According to DD-PBE0 on HSE06 geometries, a complex of a substitutional As atom and the vacancy (As_Ge–V_Ge) in diamond-cubic germanium (at the measured lattice, charge 0, spin 1/2, about Cs symmetry, nucleus: Ge with 4 Ge at 2.45 to 2.46 Å, 4.18 Å from the atom with the most spin) (remark: probably depends on the cell's size; sensitive to the k-mesh; rough, as it's sensitive to the k-mesh; the isotropic part lacks core polarization) has an isotropic ⁷³Ge hyperfine coupling a of -5.30 MHz and an axial ⁷³Ge hyperfine coupling b (A∥ = a + 2b) of -1.83 MHz.
At the r2SCAN on HSE06 geometries level, a complex of substitutional F on the O site and substitutional N on the O site (F_O–N_O) in rutile germanium dioxide (charge +1, spin 1/2, about C2v symmetry, nucleus: Ge with 5 O at 1.86 to 1.88 Å and 1 N at 1.97 Å, 1.97 Å from the atom with the most spin) (remark: the isotropic part lacks core polarization) shows an isotropic ⁷³Ge hyperfine coupling a of 12.0 MHz and an axial ⁷³Ge hyperfine coupling b (A∥ = a + 2b) of 0.47 MHz.
At the HSE06 level, W in an interstitial position (Wᵢ) in zinc-blende SiGe in F4̄3m (an ordered alloy, charge +1, spin 1/2, about C3v symmetry, nucleus: Ge with 4 Si at 2.40 Å, 4.92 Å from the atom with the most spin) (remark: sensitive to the k-mesh; the isotropic part lacks core polarization) shows an isotropic ⁷³Ge hyperfine coupling a of -23.6 MHz and an axial ⁷³Ge hyperfine coupling b (A∥ = a + 2b) of -4.36 MHz.